First-principles data

At the HSEsol level, S7Sn2TeW2 [P1, #1] (remark: doubtful: it includes the strain energy of another functional's geometry) shows an alloy formation enthalpy from the Cm parent compounds WSnTe4 and WSnS4 of -7.123 meV/atom.
At the r2SCAN+rVV10 level, S5Sn2Te3W2 [P1, #1] (remark: doubtful: the cell and its end members may not have kept one structure) shows an alloy formation enthalpy from the Cm parent compounds WSnTe4 and WSnS4 of 7.376 meV/atom.